Calculated properties

[RPBE on rescaled r2SCAN geometries] Cu (Fm-3m, no. 225), substitutional Mn-P pair (both on Cu sites), 108-site supercell, pair separation 2.56 Å, lattice-site separation 2.53 Å, 4 common host neighbors (remark: the same calculation in r2SCAN missed its lab check on indium's pairs in Cu and Ag): binding energy (positive if they attract) = 0.104 eV
[PBEsol on rescaled r2SCAN geometries] NiSi (Pnma, no. 62), Ga–O complex, with Ga substituting for Si and O sitting off-center in the Ni vacancy,, MnP-type, 96-site supercell, pair separation 2.95 Å, lattice-site separation 2.26 Å, no common host neighbors, O coordinated by 3 Si (remark: not checked against measurements; may include binding to the vacancy beside O): binding energy (positive if they attract) = 0.183 eV